Computed values

[r²SCAN+rVV10] β-Si3N4(0001) with surface densities of 6.0 nm⁻² for NH2 and 6.0 nm⁻² for NH, band of the antisymmetric Si-N stretch of NH bonded to two Si (one mode per cell) at the reacting site before the step N-H* + MoCl5 → N-MoCl4* + HCl, 1.5 nm² surface cell (remark: such values missed their lab check in r2SCAN+rVV10; less sure, as it couples to atoms that were held): vibrational frequency in the harmonic approximation = 949 cm-1